Simulation summary

With rev-vdW-DF2, we obtain for the reaction NH2* + O* → NH* + OH* on Ru(10-11) (remark: not checked against measurements) a reaction energy with each species adsorbed separately of -0.05 eV.